With r2SCAN+rVV10, we obtain for Si replacing N (site 1 of 3) in Al4N3P in Pm, #6 (+1.5% biaxial strain in the (001) plane (indexed on the ordered cell), 1 in 12) (remark: doubtful: it includes the strain energy of another functional's geometry) a substitutional energy of 5.54 eV.
Calculations on MgZnF4 in I41md with r2SCAN yield a mass density of 4.097 g/cm³, an average nearest-neighbor distance of 1.994 Å, an a-axis lattice constant of 6.594 Å, a c of 6.177 Å, an average distance between Mg and its 6 nearest neighbours of 1.993 Å and an average distance between Zn and its 6 nearest neighbours of 2.030 Å.
With RPBE, we obtain for a neutral vacancy (site 1 of 2) in 2H graphite (C) (36-atom supercell) (remark: doubtful: the moment doesn't fit the electron count, so bands are partly filled on this k-mesh) a calculated energy gap between occupied and unoccupied states of 0.000 eV.
With PET-OMat-S (machine-learned potential), we obtain for a neutral S antisite on the In site (next to 1 In, 1 Se and 2 Te) in In2Ga2S2TeSe in P31m, #157 (24-atom supercell, referenced to the pure elements) (remark: doubtful: it includes the strain energy of another functional's geometry) an E_f of 1.17 eV.
With WC, we obtain for the (11-20) surface of wurtzite AlAs in P63mc (8.0 Å film) (remark: doubtful: it includes the strain energy of another functional's geometry) a surface energy of 0.75 J/m^2.
Measurements on the (110) surface of GaP (F-43m) find an ionisation energy of 5.98 eV (single crystal, (110) face, 1x1 surface). With PBE, we obtain for the (110) surface of zinc-blende GaP in F-43m (7.8 Å film) an IP of 5.37 eV.
Calculations on the (100) surface of Zn5S4Se in Imm2 (5.7 Å film) with PBE0@PBE yield an E_vac − E_CBM of 3.02 eV.
With r2SCAN, we obtain for the (001) surface of rock-salt MgSe in Fm-3m (13.6 Å film) a surface energy of 0.40 J/m^2.
Calculations on a neutral Hf-on-Ti antisite in a sheet of Hf2TiS6 (36-atom cell) with PBE yield an E_vac − E_CBM of 5.46 eV.
With HSE06@PBE, we obtain for a GaAlO3(11-20) slab in R3c, #161 (9.8-Å-thick slab) an IP of 8.40 eV.
With PBE, we obtain for IrRuO4 in Cmmm, #65 an electronic density of states near the Fermi level (within about 0.4 eV) of 0.525 states/eV per atom, an ω_max(Γ) of the simulation cell of 684.4 cm⁻¹, a direction-averaged Drude plasma frequency of 3.294 eV, a ⟨ρλ⟩ (orientational average) of 14.46 10⁻¹⁶ Ω m² and a mixing enthalpy with respect to P42/mnm RuO2 and P42/mnm IrO2 of -11.81 meV per atom.
Calculations on an ordered InP0.5As0.5(110) slab in I-42d, #122 (8.6-Å-thick slab) with PBEsol yield an IP of 5.03 eV.
Calculations on an ordered Ga0.5Al0.5Sb(010) slab in Cm, #8 (11.0-Å-thick slab) with PBE yield a work function Φ of 4.33 eV.
Calculations on TiWO5 in Pmn21, #31 with MACE-MPA-0 (machine-learned potential) (remark: without LO-TO splitting) yield a maximum zone-center phonon frequency (no LO-TO splitting) of 880 cm⁻¹.
With AM05, we obtain for a MnAs(001) slab in Pnma, #62 (8.9-Å-thick slab) (remark: doubtful: it includes the strain energy of another functional's geometry) a surface energy of 1.62 J/m^2.
Calculations on a neutral Ga vacancy in SrGa2Se4 in Cccm, #66 (28-atom supercell, referenced to the pure elements) with PBEsol+D3 (remark: doubtful: it includes the strain energy of another functional's geometry) yield an E_f of 4.08 eV.